First-principles data

At the DFT (r2SCAN) level, SrRhAsO6 [No. 149] shows a maximum spin moment within an atomic sphere of 0.89 μB. At the DFT (r2SCAN) level, Rb2PtO2 [No. 139] shows a maximum spin moment within an atomic sphere of 0.70 μB. At the r²SCAN+U level, Pb2V3O9 [No. 1] shows a maximum spin moment within an atomic sphere of 0.72 μB. At the r²SCAN+U+rVV10 level, CoCl2·H2O [No. 33] shows a maximum spin moment within an atomic sphere of 2.55 μB, an average spin splitting in the highest 1 eV of occupied states of 0.007 eV, an average spin splitting in the lowest 1 eV of unoccupied states of 0.00 eV and an energy of the lowest competing magnetic order relative to the lowest altermagnetic order of 0.1 meV per magnetic atom. According to DFT (r2SCAN), NaLiGd2F8 [Cmcm] has a maximum spin moment within an atomic sphere of 6.85 μB and an energy of the lowest competing magnetic order relative to the lowest altermagnetic order of -0.2 meV per magnetic atom. According to r²SCAN+rVV10, PbEuTe2 [No. 123] has a maximum spin moment within an atomic sphere of 6.89 μB. According to DFT (r2SCAN), Hf2AgAu3 [P4mm] has a maximum spin moment within an atomic sphere of 0.16 μB. At the DFT (r2SCAN) level, Nb6FeAs2 [No. 189] shows a maximum spin moment within an atomic sphere of 1.03 μB. At the r²SCAN+rVV10 level, pyrite-type MnTe2 [Pa-3] shows a maximum spin moment within an atomic sphere of 4.36 μB, an average spin splitting in the highest 1 eV of occupied states of 0.050 eV, an average spin splitting in the lowest 1 eV of unoccupied states of 0.063 eV, a maximum spin polarisation of the current of 15 % and an energy of the lowest competing magnetic order relative to the lowest altermagnetic order of 0.2 meV per magnetic atom. Experimentally, MnTe2 (Pa-3) has an ordered moment of 5 μB (pyrite, for Mn). According to DFT (r2SCAN), CuInTi4Se8 [No. 160] has a maximum spin moment within an atomic sphere of 0.78 μB. At the DFT (r2SCAN) level, SrMnSn [P4/nmm] shows a maximum spin moment within an atomic sphere of 4.23 μB. According to DFT (r2SCAN), Cr2Ir3B5 [No. 44] has a maximum spin moment within an atomic sphere of 1.32 μB and an energy of the lowest competing magnetic order relative to the lowest altermagnetic order of -94 meV per magnetic atom.